We ran DFT (r2SCAN) on GdBaO3 (R-3c) and found that its wavelength of the reflectance dip is 490 nm and its dip reflectance is 0.0 %.
When UScBa2O6 (Fm-3m) is calculated with r2SCAN+U, the U-projected spin moment magnitude from a calculation with spin-orbit coupling is 0.83 Bohr magnetons.
When NiSc2Si (P21/m) is calculated with DFT (r2SCAN), the Sc 3d partial density of states at the Fermi level per eV per Sc atom is 0.21, the Ni 3d partial density of states at the Fermi level per eV per Ni atom is 0.11 and the Si 3p partial density of states at the Fermi level per eV per Si atom is 0.13.
We ran DFT (r2SCAN) on Nb3NiS6 (P6322) and found that its unscreened plasma energy of the conduction electrons is 1.77 eV, its lowest plasmon energy is 21.83 eV, its solar absorptance α_s (opaque) is 65 %, its light transmittance τ_v of a 10 nm layer is 42 % and its average interband dielectric loss factor ε″ over the 800–2500 nm band is 10.
We ran r2SCAN+rVV10 on FrTl2IF2 (P21/m) and found that its fluorine electric field gradient (V_zz) is 3.57 ×10²¹ V/m² and its asymmetry parameter of the electric field gradient at F is 0.53.
We ran r2SCAN+U on PuCm2O6 (P-3m1) and found that its solar absorptance α_s (opaque) is 77 %, its light transmittance τ_v of a 10 nm layer is 66 %, its width of the hyperbolic frequency range is 0.02 eV and its average interband dielectric loss factor ε″ over the 800–2500 nm band is 3.1.
We ran DFT (r2SCAN) on Sr2AgHfS5 (Cmc21) and found that its calculated energy band gap is 0.0 eV.
We ran r2SCAN+U on FeTl2CsF6 (P21/c) and found that its Cs 5p orbital occupancy per atom is 5.9, its barycentre of the filled part of the Cs 5p band referenced to the valence band edge E_v is -6.01 eV, its Tl 6s orbital occupancy per atom is 1.9, its barycentre of the filled part of the Tl 6s band referenced to the valence band edge E_v is -2.02 eV, its Tl 6p orbital occupancy per atom is 0.4 and its barycentre of the filled part of the Tl 6p band referenced to the valence band edge E_v is -2.82 eV.
When LaSbTe (P4/nmm) is calculated with hybrid DFT (HSE06), the calculated energy band gap is 0.0 eV.
We ran r2SCAN+U+rVV10 on Tl3NiCl6 (P21/c) and found that its Tl 6s partial density of states at the Fermi level per eV per Tl atom is 0.17, its Tl 6p partial density of states at the Fermi level per eV per Tl atom is 0.002, its Ni 3d partial density of states at the Fermi level per eV per Ni atom is 0.086 and its Cl 3p partial density of states at the Fermi level per eV per Cl atom is 0.11.
We ran r2SCAN shifted to the HSE06 gap on TiAl2BaO6 (C2/c) and found that its energy at which direct absorption first reaches 1 per micrometre is 5.86 eV, its calculated absorption onset energy minus bandgap is 0.03 eV, its energy at which direct absorption first reaches 10 per micrometre is 6.17 eV, its α at 589 nm (direct transitions only) is 0.00 per μm and its ideal PCE at 0.5 μm absorber thickness (direct transitions only) is 0.0 %.
When LuPbF5 (C2/c) is calculated with DFT (r2SCAN), the average atomic basin volume of lead from Bader analysis is 19.7 Å^3, the average atomic basin volume of lutetium from Bader analysis is 11.1 Å^3 and the average atomic basin volume of fluorine from Bader analysis is 12.9 Å^3.
We ran DFT (r2SCAN) on In2Zn3La2 (C2/m) and found that its E_form is -0.5 eV atom⁻¹.
When Ga4Au2La3 (C2/m) is calculated with DFT (r2SCAN), the average La Bader charge is 1.51 e, the average Au Bader charge is -1.35 e and the average Ga Bader charge is -0.46 e.
We ran DFT (r2SCAN) on CsCN7 (P212121) and found that its average atomic basin volume of cesium from Bader analysis is 37.5 Å^3, its average atomic basin volume of carbon from Bader analysis is 5.6 Å^3 and its average atomic basin volume of nitrogen from Bader analysis is 14.6 Å^3.
We ran hybrid DFT (HSE06) on Ba2IF3 (P-3m1) and found that its calculated lowest direct bandgap is 5.89 eV, its bandgap calculated with spin–orbit coupling (SOC) is 5.54 eV and its calculated SOC-corrected minimum direct gap is 5.54 eV.
We ran hybrid DFT (HSE06) on ScBeCsTe3 (Cmcm) and found that its calculated lowest direct bandgap is 1.69 eV, its bandgap calculated with spin–orbit coupling (SOC) is 1.41 eV and its calculated SOC-corrected minimum direct gap is 1.46 eV.
We ran DFT (r2SCAN) on InMgCa2 (P4/mmm) and found that its E_form is -0.4 eV atom⁻¹.
When ZnAuCa2 (P21/m) is calculated with DFT (r2SCAN), the zinc electric field gradient (V_zz) is 4.68 ×10²¹ V/m², the asymmetry parameter of the electric field gradient at Zn is 0.43, the magnitude of C_Q(Zn) is 13.8 MHz and the highest pure quadrupole resonance frequency of zinc is 4.01 MHz.
We ran DFT (r2SCAN) on Pd3Ba3Ge (Cmcm) and found that its Ba 5p orbital occupancy per atom is 6.0, its centroid of the occupied Ba 5p PDOS (E_F = 0) is -13.95 eV, its Pd 4d orbital occupancy per atom is 9.5, its centroid of the occupied Pd 4d PDOS (E_F = 0) is -2.79 eV, its Ge 4s orbital occupancy per atom is 1.7 and its centroid of the occupied Ge 4s PDOS (E_F = 0) is -8.26 eV.
We ran r2SCAN+U on MoBaNaF6 (P312) and found that its calculated lowest direct bandgap is 4.40 eV.
When AgPt2Hf (P4/mmm) is calculated with DFT (r2SCAN), the Hf 5d partial density of states at the Fermi level per eV per Hf atom is 0.33, the Pt 5d partial density of states at the Fermi level per eV per Pt atom is 0.11 and the Ag 4d partial density of states at the Fermi level per eV per Ag atom is 0.021.
We ran DFT (r2SCAN) on Rh3Pt4Cu2 (C2/m) and found that its d_NN(Rh–Cu) is 2.67 Å, its shortest Rh–Rh distance is 2.67 Å, its d_NN(Pt–Cu) is 2.69 Å and its d_NN(Rh–Pt) is 2.69 Å.
We ran DFT (r2SCAN) on Ca3P4 (Fdd2) and found that its atomic volume is 22 A^3/atom.